First-principles data

At the HSE06 level, a sheet of Hf4SeS3Te4 (remark: doubtful: it includes the strain energy of another functional's geometry) shows a mixing energy relative to isostructural HfSeTe and HfSTe sheets of -2.742 meV/atom.